Simulation summary

crystal  space group  functional  spin-spiral rotation angle per unit length (generalized Bloch theorem) [° per nm]
Ga$_{7}$Fe$_{9}$  Cmmm, #65  LDA  354
NbFeAgLiO$_{5}$  C2, #5  LDA+U  264